Simulation summary

Sr2Bi2O2Se3 (C2/m) | BSE on r2SCAN | linear dichroism of the O K edge: 4.00 Mb | depth of the O K edge's first peak under the conduction band by the Bethe-Salpeter equation: 0.1 eV
Sc5Se6 (C2/m) | anisotropic Eliashberg theory in r2SCAN | superconducting temperature by anisotropic Eliashberg theory in r2SCAN: 0.3 K